Relaxed structures from a DFT study of atomic Pt adsorbed on Si-terminated PtSi(011) (axes b < a < c) precovered with 12.7 Pt per nm²

They can include metastable forms and reference structures, such as a clean host or a free molecule. Learned potentials proposed many of the starting structures, and made any amorphous part.

A slab (Pt69Si48), relaxed in rev-vdW-DF2 with the first 48 atoms held:
117
Lattice="13.2958 0 0 -5.9615 11.8844 0 0 0 25" pbc="T T F"
Si 6.135 1.099 6
Si 12.101 1.52 6
Si 1.321 4.07 6
Si 7.286 4.491 6
Si -3.494 7.041 6
Si 2.472 7.462 6
Si 4.988 10.012 6
Si -2.342 10.433 6
Pt 3.877 0.831 6.859
Pt 8.06 2.352 6.859
Pt -0.938 3.802 6.859
Pt 3.245 5.323 6.859
Pt 7.544 6.773 6.859
Pt -1.569 8.294 6.859
Pt 2.729 9.744 6.859
Pt 6.912 11.265 6.859
Pt 10.164 0.376 7.21
Pt 1.167 1.826 7.21
Pt 5.35 3.347 7.21
Pt 9.648 4.797 7.21
Pt 0.535 6.318 7.21
Pt 4.834 7.768 7.21
Pt -4.279 9.289 7.21
Pt 0.019 10.739 7.21
Si 7.906 0.108 8.069
Si 10.422 2.658 8.069
Si 3.091 3.079 8.069
Si 5.607 5.629 8.069
Si -1.723 6.051 8.069
Si 0.793 8.601 8.069
Si 6.758 9.022 8.069
Si -4.021 11.572 8.069
Si 4.608 0.151 9.099
Si 7.124 2.701 9.099
Si -0.206 3.122 9.099
Si 2.31 5.672 9.099
Si 8.275 6.093 9.099
Si -2.505 8.643 9.099
Si 3.461 9.065 9.099
Si 5.977 11.615 9.099
Pt 0.567 0.984 9.958
Pt 4.866 2.433 9.958
Pt 9.049 3.955 9.958
Pt 0.051 5.405 9.958
Pt 4.234 6.926 9.958
Pt 8.533 8.376 9.958
Pt -0.58 9.897 9.958
Pt 3.719 11.347 9.958
Pt 6.965 0.465 10.243
Pt 11.168 1.977 10.219
Pt 6.341 4.947 10.233
Pt -2.662 6.42 10.223
Pt 1.534 7.917 10.228
Pt 2.159 3.43 10.263
Pt 5.829 9.38 10.251
Pt -3.288 10.887 10.258
Si -1.891 4.259 11.119
Si 6.587 7.213 11.143
Si 1.776 10.193 11.126
Si 2.914 1.272 11.186
Si 8.863 1.715 11.163
Si 4.045 4.68 11.208
Si -0.757 7.65 11.188
Si 7.726 10.623 11.212
Si -0.411 1.242 12.345
Si 5.568 1.626 12.251
Si 8.077 4.206 12.345
Si 0.736 4.604 12.294
Si 9.206 7.599 12.274
Si -1.59 10.175 12.311
Si 4.468 10.54 12.266
Si 3.271 7.159 12.355
Pt 10.487 0.955 12.793
Pt 5.651 3.912 12.843
Pt 10.068 5.435 12.782
Pt 0.857 6.901 12.843
Pt 5.278 8.347 12.84
Pt 0.433 11.327 12.822
Pt 1.584 2.419 12.877
Pt -3.98 9.859 12.903
Pt -1.219 3.415 13.211
Pt 7.299 6.351 13.228
Pt 2.531 9.343 13.188
Pt 3.668 0.437 13.28
Pt 7.851 2.035 13.307
Pt 3.017 5.013 13.349
Pt -1.761 8.03 13.319
Pt 6.719 10.972 13.329
Si 9.419 0.552 14.83
Si 4.527 3.478 14.889
Pt 8.604 4.432 14.89
Si -0.243 6.583 14.92
Pt -0.093 1.6 14.967
Pt 3.701 7.514 14.953
Pt -0.981 10.427 14.977
Si 8.463 9.351 15.067
Si 2.171 0.891 15.24
Si 1.267 9.768 15.238
Si 5.968 6.795 15.309
Si 10.876 3.61 15.402
Pt -2.482 6.039 15.435
Pt 6.034 9.184 15.539
Pt 7.176 0.278 15.563
Pt 2.298 3.267 15.614
Pt -0.186 4.309 15.589
Pt 3.53 10.229 15.62
Pt 6.628 2.964 15.737
Pt 8.281 7.101 15.656
Pt 4.547 1.268 15.794
Pt -2.752 8.632 15.923
Pt 1.777 6.114 16.062
Pt 11.258 0.308 16.236
Pt -5.51 11.214 16.217
Pt 4.468 5.301 16.264
Pt 9.309 2.257 16.369
Pt 0.062 8.26 16.455
Pt -2.927 11.131 16.707

A slab (Pt69Si48), relaxed in rev-vdW-DF2 with the first 48 atoms held:
117
Lattice="13.2958 0 0 -5.9615 11.8844 0 0 0 25" pbc="T T F"
Si 6.135 1.099 6
Si 12.101 1.52 6
Si 1.321 4.07 6
Si 7.286 4.491 6
Si -3.494 7.041 6
Si 2.472 7.462 6
Si 4.988 10.012 6
Si -2.342 10.433 6
Pt 3.877 0.831 6.859
Pt 8.06 2.352 6.859
Pt -0.938 3.802 6.859
Pt 3.245 5.323 6.859
Pt 7.544 6.773 6.859
Pt -1.569 8.294 6.859
Pt 2.729 9.744 6.859
Pt 6.912 11.265 6.859
Pt 10.164 0.376 7.21
Pt 1.167 1.826 7.21
Pt 5.35 3.347 7.21
Pt 9.648 4.797 7.21
Pt 0.535 6.318 7.21
Pt 4.834 7.768 7.21
Pt -4.279 9.289 7.21
Pt 0.019 10.739 7.21
Si 7.906 0.108 8.069
Si 10.422 2.658 8.069
Si 3.091 3.079 8.069
Si 5.607 5.629 8.069
Si -1.723 6.051 8.069
Si 0.793 8.601 8.069
Si 6.758 9.022 8.069
Si -4.021 11.572 8.069
Si 4.608 0.151 9.099
Si 7.124 2.701 9.099
Si -0.206 3.122 9.099
Si 2.31 5.672 9.099
Si 8.275 6.093 9.099
Si -2.505 8.643 9.099
Si 3.461 9.065 9.099
Si 5.977 11.615 9.099
Pt 0.567 0.984 9.958
Pt 4.866 2.433 9.958
Pt 9.049 3.955 9.958
Pt 0.051 5.405 9.958
Pt 4.234 6.926 9.958
Pt 8.533 8.376 9.958
Pt -0.58 9.897 9.958
Pt 3.719 11.347 9.958
Pt 6.958 0.467 10.223
Pt 2.159 3.45 10.23
Pt -2.668 6.419 10.237
Pt 1.523 7.9 10.25
Pt 5.829 9.388 10.234
Pt 11.172 2.006 10.299
Pt 6.35 4.943 10.332
Pt -3.313 10.873 10.255
Si 2.915 1.278 11.128
Si 1.754 10.193 11.123
Si 8.888 1.681 11.156
Si -1.913 4.288 11.158
Si 4.119 4.615 11.197
Si 6.579 7.245 11.164
Si -0.715 7.608 11.182
Si 7.723 10.622 11.238
Si 4.389 10.665 12.249
Si -0.426 1.269 12.298
Si 5.573 1.723 12.275
Si 8.037 4.243 12.262
Si 0.762 4.681 12.266
Si 3.215 7.204 12.3
Si 9.178 7.716 12.275
Si -1.63 10.15 12.302
Pt 1.594 2.454 12.792
Pt 9.98 5.396 12.833
Pt 5.219 8.42 12.818
Pt 0.404 11.343 12.783
Pt 0.886 6.962 12.942
Pt 10.461 1.1 12.961
Pt -3.986 10.014 12.957
Pt 3.709 0.475 13.192
Pt 7.842 2.074 13.239
Pt 5.733 4.007 13.158
Pt 3.068 4.98 13.249
Pt -1.888 7.931 13.182
Pt 2.508 9.414 13.201
Pt -1.126 3.533 13.261
Pt 7.341 6.503 13.293
Pt 6.569 10.991 13.28
Si 5.277 5.969 14.56
Pt 0.064 1.368 14.814
Pt 9.871 3.551 14.849
Pt -1.186 10.243 14.817
Si 9.289 0.383 14.86
Pt 3.545 7.491 14.943
Si -0.652 5.158 15.045
Si 2.341 0.511 15.249
Si 1.061 9.527 15.243
Pt 2.521 2.934 15.389
Si 4.897 3.215 15.396
Pt -2.662 6.125 15.416
Pt -0.357 7.686 15.412
Pt 5.891 9.204 15.422
Pt 7.072 0.03 15.518
Pt 1.551 5.672 15.482
Si 7.892 7.902 15.457
Pt -3.241 8.681 15.492
Pt -5.106 10.642 15.468
Pt 4.595 0.966 15.748
Pt 7.162 3.007 15.666
Pt 8.105 5.503 15.756
Pt 3.311 10.085 15.77
Pt 5.42 11.818 15.928
Si 11.406 2.332 16.227
Pt 3.992 5.065 16.412
Pt 0.076 3.514 16.478
Pt 5.96 6.805 16.604
Pt 9.202 1.688 16.738

A slab (Pt68Si48), relaxed in rev-vdW-DF2 with the first 48 atoms held:
116
Lattice="13.2958 0 0 -5.9615 11.8844 0 0 0 25" pbc="T T F"
Si 6.135 1.099 6
Si 12.101 1.52 6
Si 1.321 4.07 6
Si 7.286 4.491 6
Si -3.494 7.041 6
Si 2.472 7.462 6
Si 4.988 10.012 6
Si -2.342 10.433 6
Pt 3.877 0.831 6.859
Pt 8.06 2.352 6.859
Pt -0.938 3.802 6.859
Pt 3.245 5.323 6.859
Pt 7.544 6.773 6.859
Pt -1.569 8.294 6.859
Pt 2.729 9.744 6.859
Pt 6.912 11.265 6.859
Pt 10.164 0.376 7.21
Pt 1.167 1.826 7.21
Pt 5.35 3.347 7.21
Pt 9.648 4.797 7.21
Pt 0.535 6.318 7.21
Pt 4.834 7.768 7.21
Pt -4.279 9.289 7.21
Pt 0.019 10.739 7.21
Si 7.906 0.108 8.069
Si 10.422 2.658 8.069
Si 3.091 3.079 8.069
Si 5.607 5.629 8.069
Si -1.723 6.051 8.069
Si 0.793 8.601 8.069
Si 6.758 9.022 8.069
Si -4.021 11.572 8.069
Si 4.608 0.151 9.099
Si 7.124 2.701 9.099
Si -0.206 3.122 9.099
Si 2.31 5.672 9.099
Si 8.275 6.093 9.099
Si -2.505 8.643 9.099
Si 3.461 9.065 9.099
Si 5.977 11.615 9.099
Pt 0.567 0.984 9.958
Pt 4.866 2.433 9.958
Pt 9.049 3.955 9.958
Pt 0.051 5.405 9.958
Pt 4.234 6.926 9.958
Pt 8.533 8.376 9.958
Pt -0.58 9.897 9.958
Pt 3.719 11.347 9.958
Pt 6.967 0.466 10.243
Pt 11.164 1.979 10.221
Pt 6.345 4.948 10.231
Pt -2.662 6.408 10.243
Pt 1.535 7.921 10.222
Pt -3.284 10.89 10.231
Pt 2.159 3.434 10.255
Pt 5.827 9.377 10.254
Si -1.895 4.252 11.137
Si 1.772 10.194 11.138
Si 2.916 1.273 11.157
Si 8.86 1.715 11.186
Si 4.049 4.683 11.201
Si 6.584 7.215 11.157
Si -0.769 7.658 11.187
Si 7.717 10.626 11.201
Si 5.573 1.629 12.264
Si 8.082 4.213 12.337
Si 0.771 4.595 12.269
Si 9.241 7.57 12.263
Si -1.547 10.156 12.336
Si 4.439 10.535 12.269
Si -0.386 1.231 12.355
Si 3.28 7.174 12.354
Pt 10.494 0.943 12.8
Pt 5.668 3.91 12.831
Pt 10.082 5.405 12.837
Pt 0.864 6.887 12.802
Pt -3.96 9.851 12.829
Pt 0.453 11.348 12.837
Pt 1.613 2.424 12.861
Pt 5.281 8.365 12.859
Pt 3.655 0.414 13.235
Pt -1.168 3.397 13.211
Pt 7.323 6.355 13.235
Pt 2.499 9.339 13.212
Pt 7.876 2.072 13.341
Pt 3.052 5.027 13.344
Pt -1.753 8.014 13.342
Pt 6.72 10.968 13.345
Si 9.467 0.539 14.868
Si 4.663 3.471 14.919
Si -0.163 6.482 14.871
Si 8.33 9.409 14.916
Pt 0.018 1.567 14.956
Pt 8.588 4.511 14.99
Pt 3.687 7.508 14.955
Pt -1.041 10.454 14.991
Si 2.289 0.909 15.299
Si 10.846 3.793 15.303
Si 5.957 6.85 15.299
Si 1.217 9.736 15.304
Pt 7.197 0.259 15.531
Pt -2.431 6.201 15.533
Pt 2.381 3.303 15.588
Pt -0.183 4.257 15.626
Pt 6.047 9.245 15.586
Pt 3.485 10.2 15.626
Pt 4.58 1.231 15.663
Pt 8.248 7.172 15.664
Pt 6.71 2.936 15.888
Pt -2.919 8.879 15.888
Pt 11.427 0.14 16.07
Pt 1.8 6.08 16.069
Pt 9.472 2.282 16.341
Pt 4.517 5.305 16.268
Pt -0.157 8.226 16.343
Pt -5.113 11.245 16.261
